* perovskite SrHfO3 with 1 Na for Sr and 1 F for O in 8 formula units, lowest arrangement found, stress-free, space group Pm, pseudocubic axes a ≤ b ≤ c, single domain at 0 K and fixed strain: r2SCAN+rVV10 with PBEsol's Born charges and ε∞ (remark: not checked against measurements; its force constants are noisier than usual) field-induced polarization along a at 1 MV/cm (softer sense) 2.37 μC/cm2, capacitive energy density at an a-axis electric field of 1 MV/cm with the softer polarity 1.18 J/cm³